DFT results

Q: What does HSE03 give for VSeS (space group P-6m2)?
A: The maximum site-projected spin moment is 1.089 μB.

Q: What does HSE06@PBE give for indium aluminum gallium oxide (InAl2GaO6) (space group R3)?
A: The theoretical lowest direct band-gap energy E_dir is 5.032 eV.

Task: estimate the rev-vdW-DF2 result for Sn4SSe3 (space group Pm).
Answer: me* 0.17 m_0

Task: estimate the r2SCAN result for lithium zinc boride (LiZn3B) (space group P6/mmm) (remark: doubtful).
Answer: density of electronic states g(E) within roughly 0.2 eV on either side of the Fermi level 0.222 states/eV per atom

Task: estimate the r²SCAN+D3(BJ)-ATM result for tantalum molybdenum oxide (Ta2Mo2O11) (space group R-3m).
Answer: mean atomic volume 15.4 Å³/atom

Q: What does PET-OMAD-S (machine-learned potential) give for Ti3PtSi4 (space group Pm)?
A: The formation energy is -0.68 eV atom⁻¹.

Q: What does LDA give for the Cu-Ga compound Cu3Ga (space group Pm-3m) (cell parameters taken from Ni3Ga) (remark: without LO-TO splitting)?
A: The maximum zone-center phonon frequency (no LO-TO splitting) is 296 cm⁻¹.

Task: estimate the MACE-MPA-0 (machine-learned potential) result for the Ti-Ta-Ru compound TiTa5Ru6 (space group P2/m) (under biaxial strain of -2% in the (010) plane).
Answer: E(ε) − E(0) 13.91 meV per atom and mean in-plane stress σ∥ (positive = tensile) -7.170 GPa

Q: What does PBEsol give for gadolinium boride (GdB6) (space group Pm-3m) (remark: doubtful)?
A: The density of electronic states g(E) within roughly 0.2 eV on either side of the Fermi level is 0.257 states/eV per atom and the spin polarisation near the Fermi level is -65.22 %.

Q: What does PET-OMat-S (machine-learned potential) give for strontium barium ruthenium oxide (SrBaRu2O6) (space group Fm-3m)?
A: The lowest optical-branch frequency at the BZ center (negative for an imaginary mode) is -139.3 cm⁻¹.

Task: estimate the GFN1-xTB (tight binding) result for SnSi5Ge6 (space group P3m1) (under biaxial strain of -3% in the (0001) plane).
Answer: mean atomic volume 22.9 Å³/atom

Q: What does r²SCAN+D4 give for a two-dimensional crystal of HAlO2 (in-plane uniaxial ε = +1.2%, ⊥ shortest lattice translation) (remark: doubtful: the differences between the cells may be largely numerical noise or rounding)?
A: The mh* (harmonic average over directions) is 0.765 m_0.